Simulation summary

With DFT (PBEsol), we obtain for the (010) surface of Al3NPAs (Imm2) (7.4 Å film) an electron affinity of 4.07 eV.

Calculations on a molybdenum-on-tungsten substitution in NbWC (niobium tungsten carbide) (P3m1) (1 in 9) with DFT (PBEsol) yield a density of states within about 0.4 eV of the Fermi level of 0.378 states/eV per atom.

Calculations on GeMgO6Ti2 (R3) with DFT (LDA) yield a hole mass (harmonic mean over directions) of 7.898 m_e.

With DFT (r2SCAN), we obtain for Se substituting for P in Ga3PAs2 (P3m1) (1 in 4) (remark: doubtful: it includes the strain energy of another functional's geometry) a substitution energy of 0.63 eV.

Calculations on the (110) surface of Mg2SnZnO4 (magnesium tin zinc oxide) (I4mm) (4.3 Å film) with DFT (PBEsol) yield a mean distance to the nearest neighbour of 2.000 Å, a distance between the film's outermost nuclei of 2.669 Å and a shortest distance between two atoms of 1.927 Å.

With HSE06@PBE, we obtain for As2GaIn3P2(010) surface (Cm) (4.2 Å film) an ionization energy of 5.64 eV.

With PET-OMAD-S+D3(BJ) (machine-learned potential), we obtain for AsGaInP (Pmm2) a volume of 23.3 Å³/atom.

Calculations on a 2D form of Janus SSeSn (1 layer) with r2SCAN+D3(BJ) (remark: doubtful) yield an ionization energy of 6.60 eV.

Calculations on CsF6GeRb(110) surface (F-43m) (6.4 Å film) with HSE06@PBE yield a calculated band gap of 8.24 eV.

Calculations on the (010) surface of Mg3CdO4 (magnesium cadmium oxide) (C2/m) (6.2 Å film) with DFT (PBEsol) (remark: doubtful: it includes the strain energy of another functional's geometry) yield a surface energy of 2.04 J/m2.

With MACE-MPA-0 (machine-learned potential), we obtain for the (110) surface of CeTe (Pm-3m) (5.3 Å film) a surface energy of 0.53 J/m2.

Calculations on a lead-on-lithium substitution in CLiNS (P6_3mc) (1 in 8) with PBEsol+D3(BJ) yield a net spin moment of the cell of 1 μB and a largest spin moment on one atom of 0.184 μB.

With PET-OMAD-S (machine-learned potential), we obtain for Hg2Mg2S3Se(11-20) surface (R3m) (6.3 Å film) a surface energy of 0.41 J/m2.

With DFT (r2SCAN), we obtain for a neutral aluminum vacancy (site 4 of 4) in Co3Al8 intermetallic (C2/m) (33-atom cell) a density of states within about 0.4 eV of the Fermi level of 0.343 states/eV per atom.

With DFT (PBE), we obtain for the (10-10) surface of delta′-NbN (P63/mmc) (7.7 Å film) a surface energy of 2.15 J/m2.

Experiment gives SrTiO3 (perovskite) a band gap of 3.2 eV (indirect, approximate). Calculations on SrTiO3 (R3m) with r2SCAN+rVV10 yield a calculated widest gap near the Fermi level of 2.356 eV and a calculated gap between filled and empty levels of 2.356 eV.

With DFT (PBE), we obtain for Zr4Co4Bi3Sb (zirconium cobalt bismuth antimonide) (P-43m) (remark: doubtful: it includes the strain energy of another functional's geometry) an energy of mixing from ZrCoBi and ZrCoSb in the F-43m structure of 2.678 meV/atom.

Calculations on the (11-20) surface of ScAuGe (scandium gold germanide) (P6_3mc) (6.5 Å film) with DFT (PBEsol) (remark: doubtful: the cells may differ in a second way, such as a distortion that only some of them made, so their differences needn't come from the stated change) yield a work function of 4.46 eV.

Calculations on a neutral tin vacancy (next to 6 S) in S7SeSn4 (R3m) (24-atom cell) with DFT (PBEsol) yield a mean outward shift of the defect site's first shell of neighbours of -0.290 Å and a largest shift of a host atom of 0.804 Å.

Calculations on a (100)-oriented film of GePt2Si (about 8 Å thick ({110} on the underlying tetragonal axes), with Ti for the outermost Ge) with DFT (PBE) yield a density of states within about 0.2 eV of the Fermi level of 0.497 states/eV per atom.

With PET-OMAD-S (machine-learned potential), we obtain for NaIn intermetallic (Pm-3m) an energy of formation of -0.06 eV/atom.

With DFT (LDA), we obtain for As3BGaIn (P3m1) a density of states within about 0.4 eV of the Fermi level of 0.075 states/eV per atom.

With PBE+D3(BJ), we obtain for a neutral Se interstitial in Ga4Se3S (Imm2) (32-atom cell) (remark: doubtful: the cells may differ in a second way, such as a distortion that only some of them made, so their differences needn't come from the stated change) a largest shift of a host atom of 1.243 Å.

Calculations on AsGa3P2(100) surface (Imm2) (3.9 Å film) with PBEsol+D3 (remark: doubtful: it includes the strain energy of another functional's geometry) yield a surface energy of 0.85 J/m2.